Li₂RhGa (No. 216), (001) biaxial strain, ε = +3% by PBEsol (remark: doubtful) → energy relative to the unstrained cell 7.490 meV/atom
HfTaC2 (Cm) by r²SCAN+rVV10 (remark: doubtful: it includes the strain energy of another functional's geometry) → energy of formation -1.0 eV/atom
2H-CuInO2 (P63/mmc) by HSEsol → calculated band gap 1.8 eV
K₂BiSbS₄ (No. 12) by PBE0 → calculated smallest direct gap 2.888 eV